Task: estimate the DFT-r2SCAN result for CeTh₂O₆ (Immm) (+0.8% uniaxial strain along [001]).
Answer: longest Ce bond length in the first coordination shell 2.387 Å

Q: What does MACE-MPA-0 (machine-learned potential) give for In₂MgO₄ (I4/mmm)?
A: The average volume per atom is 12 A^3/atom.

In experiments on unstrained Si3N4 (c (cubic), Fd-3m), the band gap is 4.8 eV.
Q: What does DFT-r2SCAN give for gamma-Si₃N₄ (+1% biaxial strain in the (001) plane)?
A: The theoretical band gap Eg is 3.7 eV.

Q: What does MACE-MPA-0 (machine-learned potential) give for Pb₂W (P6₂22) (on the lattice of WSn2)?
A: The lowest q = 0 optical phonon frequency ν_opt (minus sign if imaginary) is 31.01 1/cm.